MgZnSb₂O₇ [C2, no. 5] by DFT (r2SCAN) -> highest zone-centre vibration of the computed cell 934.0 cm⁻¹, energy of mixing from Mg2Sb2O7 and Zn2Sb2O7 in the C2/m structure 2.456 meV/atom
K₃RbMg₄Bi₄ [I4mm, no. 107] by DFT (r2SCAN) -> highest zone-centre vibration of the computed cell 252.2 cm⁻¹, energy of mixing from RbMgBi and KMgBi in the P4/nmm structure 1.795 meV/atom
Ba₂SnS₄ [Ama2, no. 40] by hybrid DFT (HSE06) -> highest zone-centre vibration of the computed cell 354.5 cm⁻¹
TaNbAs₂P₂ [P1, no. 1] by DFT (r2SCAN) -> highest zone-centre vibration of the computed cell 375.5 cm⁻¹, energy of mixing from TaNbAs4 and TaNbP4 in the Cm structure 20.00 meV/atom